Cl occupying a Ni site at the coincidence-site-lattice Σ5 (210)[001] symmetric tilt boundary in fluorite NiSi2, segregation site: most open Ni, boundary area per solute atom = 1.30 nm²; DFT-r2SCAN (remark: not checked against measurements; the solute relaxes over 1 Å off that site); energy of the segregated solute minus that of the solute on a substitutional site in bulk NiSi2 -3.58 eV